monoclinic HfO2 (space group P21/c), S on O's site, charge +3, spin 1/2, on the O site with 3 Hf at a mean 2.08 Å, about C1 symmetry, nucleus: Hf with 7 O at 2.09 to 2.25 Å and 1 S at 2.61 Å, 2.61 Å from the atom with the most spin by r2SCAN on HSE06 geometries (remark: this charge is never the stable one; the isotropic part lacks core polarization) -> ¹⁷⁷Hf Fermi contact hyperfine interaction -10.1 MHz, dipolar ¹⁷⁷Hf hyperfine coupling constant T (A∥ = a_iso + 2T) 0.52 MHz